Simulation summary

BeInCl2 [P-4m2] / r2SCAN / formation energy per atom: -1.14 eV/atom
(2-1-11)-oriented N24Ta16TiZr3 surface [P312, trigonal] / r2SCAN / surface formation energy: 2.51 J/m^2
(10-11)-oriented AlN3Ti4 surface [P63/mmc, hexagonal] / PBEsol / surface formation energy: 2.23 J/m^2
antiperovskite HNa3Se / r2SCAN / net spin moment: 0.00 Bohr magnetons per atom
chalcopyrite Ga0.5Al0.5As, temperature: 300 / Boltzmann equation in r²SCAN / lattice thermal conductivity (κ_xx + κ_yy + κ_zz)/3 at 300 K in r2SCAN: 40.4 W/mK / r2SCAN BTE phonon thermal conductivity κ_ph in the direction of poorest heat conduction at 300 K: 40.24 W/mK / κ_L,max/κ_L,min at 300 K (r2SCAN, BTE): 1.00 / average phonon broadening relative to mode frequency at 300 K from the BTE with the r2SCAN functional: 0.30 % / r2SCAN BTE coherent share of κ_lat at 300 K: 1.00 % [measured: Ga0.5Al0.5As (alloy, F-43m): thermal conductivity = 11 W/(m K) (alloy)]
Co2MgO4 [Pnma, orthorhombic] / HSE06 / theoretical energy gap: 3.85 eV
BaI2O6 [C2/c, monoclinic] / r²SCAN+rVV10 / G: 20 GPa / modulus of elasticity in tension: 48 GPa
FeNi2O4 [Imma, orthorhombic] / r2SCAN / formation energy per atom: -1.28 eV/atom